First-principles data

Crystal, Symmetry, experiment, Method, Remark, Result
Ca3Sc2TaN6, C2/m, -, DFT (r2SCAN), -, "ε″ (interband, 3 eV) 6.2; ε″ (interband, 5 eV) 3.3"
cubic Ba2MgTaO6, "Fm-3m, cubic", -, hybrid DFT (HSE06), -, computed bandgap 0.00 eV
monoclinic NpPu2F8, "C2/m, monoclinic", -, r2SCAN+U, -, magnetization 1.14 T; Fermi-level spin polarization 100 %
AgAu2SiTe4, I-42m, -, r2SCAN+rVV10, -, ρλ along the worst axis 32.6 ×10⁻¹⁶ Ω m²
monoclinic ZnSc6S5, "C2/m, monoclinic", -, DFT (r2SCAN), -, 450 nm reflectance 40 %; 550 nm reflectance 54 %; 633 nm reflectance 58 %; 650 nm reflectance 59 %
Mg3Mn2O8, Cmce, -, r2SCAN+U, -, "n(Mn 3d) per atom summed over filled states 4.8; manganese 3d band centre (filled states only, valence band top at zero) -4.58 eV; n(O 2p) per atom summed over filled states 5.1; oxygen 2p band centre (filled states only, valence band top at zero) -3.25 eV"
tetragonal Ca10Ge6F, "I-42m, tetragonal", -, DFT (r2SCAN), "metallic, and in good metals electrons carry most of the heat", ratio of bulk modulus to shear modulus 1.67; longitudinal sound velocity vL 4.93 km/s; transverse elastic wave velocity vt 2.84 km/s; mean acoustic wave velocity 3.16 km/s; T_Debye 319 K; theoretical minimum κL 0.68 W/m·K
tetragonal PbBiO2I, "I4mm, tetragonal", -, r2SCAN shifted to the HSE06 gap, -, direct absorption edge (α = 1 μm⁻¹) 3.06 eV; computed optical absorption onset relative to Eg 0.43 eV; direct absorption edge (α = 10 μm⁻¹) 3.20 eV; α_dir(589 nm) 0.00 per μm; ideal solar cell efficiency for a 0.5 μm thick absorber with direct absorption only 3.2 %
tetragonal NbIr, "P4/mmm, tetragonal", "NbIr (phase not stated): band gap 0 eV (a metal, no gap)", DFT (r2SCAN), -, computed band gap with SOC 0.00 eV
cubic CaMgRuH6, "F-43m, cubic", -, DFT (r2SCAN), -, conduction-band effective mass 0.69 m_e
tetragonal BaAgPS4, "I-4, tetragonal", -, r2SCAN+rVV10, -, ΔEf -0.90 eV per atom
BaMg4Mn6O15, Im-3m, -, r2SCAN+U, -, magnetic moment at the Mn site 3.22 Bohr magnetons